compound	space group	case	functional	remark	result
quartz (silicon(IV) oxide)	P3221, No. 154	C–H defect pair (C_O–H_i), charge -1, atom: C with 1 H at 1.09 Å and 2 Si at 1.73 Å, part of the defect	HSE06 ΔSCF on r²SCAN geometries	such values missed their lab check	core-level C 1s binding-energy shift (relative to C on Si's site at charge 0) -12.26 eV
amorphous Al2O3 with 7.2 OH per nm²	-	C atom (bonded to 3 H and C) of intact adsorbed EtSH, coverage 0.90 per nm²	r²SCAN ΔSCF on r²SCAN+rVV10 geometries	not checked against measurements; one small patch, and a learned potential made the glass; the surface is metastable, as it has a lower form	core-level C 1s binding-energy shift (relative to C bonded to 3 H and C in gaseous EtSH) -0.65 eV; initial-state part of the C 1s shift (relative to C bonded to 3 H and C in gaseous EtSH) 0.29 eV; final-state (screening) part of the C 1s shift (relative to C bonded to 3 H and C in gaseous EtSH) -0.94 eV
uncovered (0001) face of ruthenium	-	C atom (in C14H16Ru; bonded to H, 2 C and Ru; one of 5 alike) of reacted Ru(EtCp)2 (split into C14H16Ru (on Ru) and 2 × H (on Ru)), adsorbate coverage of 0.99 per nm²	r²SCAN ΔSCF on r²SCAN+rVV10 geometries	not checked against measurements; other products may be lower	core-level C 1s binding-energy shift (relative to C bonded to H, 2 C and Ru in gaseous Ru(EtCp)2, 1.43, 1.43 and 2.18 Å from its heavy neighbours, after adding the adsorbate-free surface's work function) -0.41 eV; initial-state part of the C 1s shift (relative to C bonded to H, 2 C and Ru in gaseous Ru(EtCp)2, 1.43, 1.43 and 2.18 Å from its heavy neighbours, after adding the adsorbate-free surface's work function) 1.86 eV; final-state (screening) part of the C 1s shift (relative to C bonded to H, 2 C and Ru in gaseous Ru(EtCp)2, 1.43, 1.43 and 2.18 Å from its heavy neighbours, after adding the adsorbate-free surface's work function) -2.27 eV
amorphous HfO2 with 6.7 OH groups/nm²	-	C atom (in C2F3O2; bonded to 3 F and C) of reacted CF3COOH (split into C2F3O2 (on Hf) and H (on O)), adsorbate coverage of 0.84 per nm²	r²SCAN ΔSCF on r²SCAN+rVV10 geometries	not checked against measurements; one small patch, and a learned potential made the glass; other products may be lower	core-level C 1s binding-energy shift (relative to C bonded to 3 F and C in gaseous CF3COOH) -1.81 eV; initial-state part of the C 1s shift (relative to C bonded to 3 F and C in gaseous CF3COOH) -0.67 eV; final-state (screening) part of the C 1s shift (relative to C bonded to 3 F and C in gaseous CF3COOH) -1.14 eV
O-covered Mo(110) (0.50 ML, threefold sites, 2×1)	-	C atom (in C6H15O3Si; bonded to 2 H, O and C; one of 3 alike) of reacted Si(OEt)4 (split into C6H15O3Si (on Mo and O) and C2H5O (on Mo)), adsorbate coverage of 0.89 per nm²	PBEsol ΔSCF on r²SCAN+rVV10 geometries	not checked against measurements; other products may be lower; the hole is probably overscreened in this small cell	core-level C 1s binding-energy shift (relative to C bonded to 2 H, O and C in gaseous Si(OEt)4, after adding the adsorbate-free surface's work function) -0.17 eV